Computed values

NbPd2Sn (Fm-3m); DFT (PBEsol) (remark: doubtful: the cell is unstable against strain in DFT); stiffness matrix element C11 163.5 GPa; stiffness matrix element C12 194.7 GPa; stiffness matrix element C44 80.83 GPa
SnZnAuRu (F-43m, #216); HSE06 hybrid DFT (remark: doubtful: the cell is unstable against strain in DFT); stiffness matrix element C11 77.22 GPa; stiffness matrix element C12 192.3 GPa; stiffness matrix element C44 47.24 GPa